DFT results

diamond cubic Si, Au–B defect pair (Au_Si–B_Si) by hybrid DFT (HSE06) → binding energy (positive if they attract) (Au_Si(+1) + B_Si(-1) + h⁺ → Au_Si–B_Si(+1)) 0.56 eV, binding energy (positive if they attract) (Au_Si(+1) + B_Si(-1) → Au_Si–B_Si(0)) 0.30 eV, binding energy (positive if they attract) (Au_Si(0) + B_Si(-1) → Au_Si–B_Si(-1)) -0.07 eV, binding energy (positive if they attract) (Au_Si(-1) + B_Si(-1) → Au_Si–B_Si(-2)) -0.52 eV
Mg2B24C(0 0 1) surface in No. 118, terminated by half a layer of B, with 10 B beneath, from the bulk band edges by hybrid DFT (HSE06) → ionization energy 6.4 eV
Fe2O(SO4)2 in C2/m, (10-1) surface, ending in O over FeO2, from the bulk band edges by r²SCAN+U → electron affinity 5.1 eV
Cd0.25Mg0.75SiAs2 in No. 122, statistically disordered mixed crystal by DFT (r2SCAN) → volume 24 Å³ per atom
YScO3 in No. 73, vacant Y site, site 8d at 0.25 0.03 0 by r²SCAN with HSE06 band edges (remark: further charges may be stable) → unpaired electrons (charge +2) 1, unpaired electrons (charge +1) 0.00, unpaired electrons (charge 0) 1, unpaired electrons (charge -2) 1, unpaired electrons (charge -3) 0.00
CuAuGa2O4(10-10) surface in No. 187, AuO2-terminated, with 2 Ga beneath and, on the other side, CuO2-terminated, with 2 Ga beneath by DFT (r2SCAN) → mean surface energy 0.89 J/m², filled surface states above valence top 0.19 eV, mean tensile surface stress averaged over directions 2.0 N/m
zinc-blende GaSb, interstitial Si (Si_i) diffusion, charge state +2 by hybrid DFT (HSE06) → migration barrier (in all three dimensions) 1.47 eV
monoclinic ZrO2, Ca–Cl defect pair (Ca_Zr–Cl_O) by DFT (r2SCAN) (remark: the host may rearrange around Ca_Zr–Cl_O(+3); Ca_Zr–Cl_O(+3) may not be converged; the host may rearrange around Ca_Zr(0); the host may rearrange around Cl_O(+3)) → binding energy (positive if they attract) (Ca_Zr(0) + Cl_O(+3) → Ca_Zr–Cl_O(+3)) 0.84 eV
half-Heusler ScPtSb in No. 216, self-localized electron by DFT (r2SCAN) (remark: no self-trapped carrier was found) → trapping energy 0.00 eV
KPaI6 in C2/m by r²SCAN+rVV10 → nearest neighbours (Pa–I) 2.92 Å, nearest neighbours (K–I) 3.44 Å
Sr4Bi2O(1 0 1) surface in No. 139, terminated by half a layer of SrO, with Sr beneath by r²SCAN+rVV10 → filled surface states above valence top 0.15 eV, empty surface states below conduction bottom 0.22 eV, tensile surface stress averaged over directions 0.0 N/m
ZnTa2O6 in P42/mnm, Al on Zn's site by r²SCAN with HSE06 band edges → unpaired electrons (charge +1) 0.00, unpaired electrons (charge 0) 1, unpaired electrons (charge -1) 0.00
Ca(H2PO4)2·H2O(-1 2 3) surface in No. 2, H-terminated, with H (out of CaH4O5), O (out of HPO2), H2O (out of CaH4O5), O (out of PO2), PO (out of PO2), H, CaH2O4 (out of CaH4O5), HPO (out of HPO2), HPO2, CaH3O5 (out of CaH4O5) and PO2 beneath, from the bulk band edges by r²SCAN+rVV10 → ionization energy 7.2 eV
MgCuAl2 in Cmcm, neutral Cu vacancy, Cu-rich by DFT (r2SCAN) → unrelaxed formation energy 1.34 eV, change of net moment 0.0 μB
Ge4SeS3 in No. 2, N-for-Se substitution by hybrid DFT (HSE06) (remark: further charges may be stable) → zero phonon line (electron capture at charge 0) 1.43 eV, relaxation energy (electron capture at charge 0) 0.32 eV, mean phonon energy (electron capture at charge 0) 44 meV, lower bound on the Huang Rhys factor (electron capture at charge 0) 7.3, classical barrier to nonradiative capture (electron capture at charge 0) 0.96 eV, emission peak if radiative (electron capture at charge 0) 1.11 eV
Nb5Cu4Si4 in No. 87, neutral vacant Si site, Si-rich by DFT (r2SCAN) → formation energy 3.6 eV
Bi2PdZrO6 in No. 5, O interstitial by r²SCAN with HSE06 band edges (remark: further charges may be stable) → zero phonon line (electron capture at charge -1) 1.95 eV, relaxation energy (electron capture at charge -1) 0.75 eV, mean phonon energy (electron capture at charge -1) 42 meV, lower bound on the Huang Rhys factor (electron capture at charge -1) 17.7, classical barrier to nonradiative capture (electron capture at charge -1) 0.48 eV, emission peak if radiative (electron capture at charge -1) 1.20 eV
Ga4Sb3As in No. 215, Sb on the As site, in the growth that favours it most by r²SCAN+rVV10 with HSE06 band edges (remark: Its formation energy is below zero at every Fermi level, so either the crystal takes up this defect in bulk, or a competing phase that would limit it isn't listed) → formation energy with Fermi level at valence band top (charge 0) -0.15 eV
NiSi64(1 0 0) surface in No. 215, NiSi8-terminated, with 8 Si beneath and, on the other side, terminated by 8 Si, with 8 Si, 8 Si, 8 Si, 8 Si, 8 Si and 8 Si beneath by DFT (r2SCAN) → mean surface energy 1.82 J/m², mean tensile surface stress averaged over directions 0.7 N/m
Ti2Pd2AlSb in I-42d, interstitial H, in the growth that favours it most by r²SCAN with HSE06 band edges → formation energy with Fermi level at valence band top (charge +1) 0.53 eV, formation energy with Fermi level at valence band top (charge 0) 1.37 eV, formation energy with Fermi level at valence band top (charge -1) 2.23 eV
LaZn3As3 in No. 62, C-for-As substitution, site 4c at 0.41 0.25 0.38 by r²SCAN with HSE06 band edges → transition level above valence band (0/-1) 0.01 eV, transition level below conduction band (0/-1) 0.44 eV
rutile TiO2, Ga–Mg defect pair (Ga_Ti–Mg_Ti) by hybrid DFT (HSE06) (remark: sensitive to the host's soft mode; the host may rearrange around Ga_Ti–Mg_Ti(+2)) → binding energy (positive if they attract) (Fermi level at the host's own trapped hole's level) 0.19 eV
MgZn3O4 in Pmn21, N on O's site, site 2a at 0 0.17 0.62, in the growth that favours it most by r²SCAN with HSE06 band edges (remark: further charges may be stable) → formation energy with Fermi level in mid gap 2.64 eV
Al2Ge2O7 in No. 15, Dy-for-Al substitution, in the growth that favours it most by r²SCAN with HSE06 band edges (remark: further charges may be stable) → formation energy with Fermi level at valence band top (charge 0) 1.95 eV